Calculated properties

compound  space group  case  functional  remark  result
Ni-terminated δ-Ni2Si(100) with H substituted for one Si atom 3.5 Å below the surface  -  cell axes b < a < c, H displaced to one side of the vacancy, counting the cost of forming it  r²SCAN+rVV10 on rescaled rev-vdW-DF2 geometries  the same calculation in rev-vdW-DF2 missed its lab check on pure metals; the clean slab may be magnetic  replacement energy of Si by H, with ½ H2(g) as the H source and solid Si as the Si reservoir 2.08 eV
HfN(100), Hf/N-terminated: cyclo[CCH2CHCHCH]* → cyclo[CCHCHCHCH]* + H*  -  -  rev-vdW-DF2  -  C–H distance in the transition state, breaking bond 1.44 Å; transition-state imaginary-mode wavenumber with immobile slab atoms, sign dropped 772 1/cm; q_ads(TS), net Bader charge -1.37 e; change in forward activation energy on including zero-point energy -0.09 eV
α-cristobalite SiO2(101) with a single-silanol density of 4.9 nm⁻²  -  band of the Si-O stretch of OH bonded to Hf and Si (one mode per cell) at the reacting site before the step O-HfBr3* + H2S → O-HfBr2(SH)* + HBr (earlier: HfBr4 binds at O-H and loses Br as HBr), A_cell = 1.6 nm²  PBEsol  not checked against measurements; less sure, as it couples to atoms that were held; rough, from few k-points  integrated IR absorption intensity per cell, summed over both in-plane polarisations 290 km/mol
amorphous In-Ga oxide (In:Ga = 1:2)  -  O atom (bonded to 3 In and 1 Ga; 3.16 Å from the defect) at an O vacancy holding one H (charge +1; as H on metal; the missing O was bonded to 2 Ga; nearest metals Ga at 1.8 Å, Ga at 2.0 Å, Ga at 2.7 Å, In at 3.3 Å and In at 3.6 Å)  LAK on r²SCAN geometries  such values missed their lab check; a learned potential made the glass  nuclear quadrupole coupling constant C_Q of ¹⁷O 1.30 MHz
polar orthorhombic (Pca21) Hf0.5Zr0.5O2  -  (011) film with ε_xx = ε_yy = +1% in the film plane, one Hf16Zr16O64 SQS supercell, all polar units switched together via the tetragonal phase  HSE06 on r²SCAN+rVV10 geometries  -  computed VBM–CBM gap (at the transition state) 6.03 eV
Si(100)(2×1)-Cl, one Cl atop each dimer atom  -  etch step (*Si)2(*SiCl)SiCl + Cl(g) → (*Si)2SiCl2 + *SiCl• (Cl• breaking the Si-Si dimer bond; biaxially strained by +2%), A = 1.23 nm² per surface cell  HSE06-D3(BJ)//r²SCAN+rVV10 with a CCSD(T) cluster correction  not checked against measurements; without the halogen atom's spin-orbit coupling  adsorption energy of the reactant in the initial state, negative when bound -0.07 eV; reaction energy from the separated reactants to the product -1.60 eV
rhombohedral LaAlO3  R-3c  Bi on La's site  DD-RSH-CAM  a further charge may be stable  highest stable charge state 0.00 e; minimum stable charge q_min -2 e
As1 Ga1  -  vacancy-Si pair (VGa–SiGa), charge -1, spin 1/2, about C1 symmetry, nucleus: As with 3 Ga at 2.45 Å, with the most spin  DD-PBE0 on HSE06 geometries  -  site spin magnetisation (Voronoi-cell integration) 0.357 electrons
wurtzite AlN  P63mc  vanadium (V, which isn't a vacancy) on Al's site, net spin 1 μB at charge +1 and 2 μB at charge 0  HISS  such barriers missed their lab check, and real ones can be far lower  classical hole capture barrier at charge 0 from the configuration coordinate diagram 0.67 eV; nonradiative hole capture barrier in the Marcus approximation, charge state 0 before capture 0.59 eV
single Sb atom adsorbed at the B step edge (triangular microfacet) of Ti(0001)  -  -  transition-state theory on RPBE with PBEsol's prefactor  the same calculation in r2SCAN+rVV10 missed its lab check on barriers; the prefactor is assumed, and may be tenfold off  per-path rate constant for interlayer hopping down the step at 25 °C 0.0022 s⁻¹; per-path rate constant for interlayer hopping down the step at 100 °C 2.2 s⁻¹; per-path rate constant for interlayer hopping down the step at 250 °C 5800 s⁻¹; per-path rate constant for interlayer hopping down the step at 400 °C 460000 s⁻¹
one V atom on a free-standing octahedral (1T) TiS2 monolayer missing one S atom from the upper face and a nearest S atom from the lower face  -  adatom at its adsorption site, supercell with 46 sheet atoms  r²SCAN+rVV10  -  WF, atom side 5.16 eV
Al(C2H5)2Cl adsorbed on Al-terminated D023-ZrAl3(110)  -  -  detailed balance with unit sticking on optB88-vdW//rev-vdW-DF2  the same calculation in rev-vdW-DF2 missed its lab check on binding energies; some starts fell apart, so it may be short-lived  lg(k_des/s⁻¹) at T = 200 °C 1.1; lg(k_des/s⁻¹) at T = 300 °C 4.0; lg(k_des/s⁻¹) at T = 400 °C 6.0
MgO(111) hydroxylated to 13.1 bridging OH per nm²  -  gain peak (mostly the O-H stretch of hydrogen-bonded OH bonded to three Mg; the higher in wavenumber of 2 such) in the infrared difference spectrum (after less before, reacting groups only, field normal to the surface, 20 cm-1 line width) of the step O-H* + Hf(NMe2)4 → O-Hf(NMe2)3* + HNMe2, A_cell = 0.9 nm²  r²SCAN+rVV10  not checked against measurements; the product may have lower forms  IR intensity increase ΔI per cell, as one line of the same peak height 94 km/mol
reaction RuO(EtCp)* → RuO* + (EtCp)* on Ru(10-15)  -  -  harmonic transition-state theory on rev-vdW-DF2  this method missed its lab check on barriers; an adsorbate's ring lies on the surface, and has nearly left its metal; the barrier may be too low, as DFT didn't follow the whole path  decadic logarithm of the forward rate coefficient in s⁻¹ at 200 °C 8.8; decadic logarithm of the forward rate coefficient in s⁻¹ at 300 °C 9.6; decadic logarithm of the forward rate coefficient in s⁻¹ at 400 °C 10.1
non-crystalline TiSi2O6  -  one Ar atom, at one cell's bottleneck, in a ring of 2 Ti, 4 Si and 6 O atoms, centred 2.19 Å from the nearest atom of the undisturbed glass, closest contact Ar to O 2.67 Å  transition-state theory on r²SCAN+rVV10  not checked against measurements; a learned potential made the glass; bonds of the glass change; uncertain by an order of magnitude or more; a real film may be far more permeable  decadic logarithm of the gas permeability coefficient in mol·m⁻¹·s⁻¹·Pa⁻¹ for that cell at infinite dilution and 25 °C -34.0; decadic logarithm of the gas permeability coefficient in mol·m⁻¹·s⁻¹·Pa⁻¹ for that cell at infinite dilution and 200 °C -26.7; decadic logarithm of the gas permeability coefficient in mol·m⁻¹·s⁻¹·Pa⁻¹ for that cell at infinite dilution and 400 °C -23.0; decadic logarithm of the gas permeability coefficient in mol·m⁻¹·s⁻¹·Pa⁻¹ for that cell at infinite dilution and 900 °C -19.2
wurtzite-type ZnS with magnesium substituted on 4.17% of the cation sites  -  cell and ions relaxed to zero stress, one Zn46Mg2S48 SQS cell, single ferroelectric domain  HSE06  not checked against measurements  elastic constant C11 121 GPa; elastic constant C12 56 GPa; elastic constant C13 43 GPa; elastic constant C33 140 GPa; elastic constant C44 28 GPa